* InGaZnO4 in the amorphous state, O atom (bonded to 2 In and 2 Zn; 3.95 Å from the defect) at interstitial H (charge -1; as a hydroxyl; nearest metals Zn at 2.3 Å, Ga at 2.3 Å, In at 2.6 Å, Ga at 2.7 Å and Ga at 3.2 Å): r2SCAN (remark: such values missed their lab check; a learned potential made the glass; it may ionize in a larger cell; metals trap two of the electrons, and in HSE06 such forms are almost never as stable as charge +1; includes a lasting rearrangement of the glass; the sign means little, as η is near 1) electric quadrupole coupling constant C_Q of the O-17 nucleus -1.98 MHz, quadrupolar asymmetry 0.96